Simulation summary

| Crystal | System | Method | Remark | Stable charge with the Fermi level at the VBM of 4H-SiC [e] | Stable charge with the Fermi level at the CBM of 4H-SiC [e] |
|---|---|---|---|---|---|
| near-interfacial V_O in a stack of nitrided SiO2 on the polar basal planes of 4H-SiC | 3.0 Å into the amorphous SiO2 from interface 1, the Si face, (0001), of 4H-SiC against nitrided SiO2, at a site bonded to 2 Si | HISS | one site in one model; shallow levels aren't counted; a lower state of another sort isn't counted | 2 | 0.00 |